formula; space group; system; method; calculated VBM–CBM gap [eV]; experiment
(001) TaPt surface; Pmma, #51; 5.0 Å film; HSE; 0.00; bulk TaPt (phase not stated): band gap = 0 eV (a metal, no gap)
(10-10) Mg2Ni3As surface; P6_3/mmc, #194; 8.6 Å film; GGA-PBEsol; 0.00; -
(001) Pb2PdCl6 surface; P2_1/c, #14; 4.0 Å film; HISS+SOC; 3.81; -
La2RhAs2; P63/mmc; -; rev-vdW-DF2; 0.00; -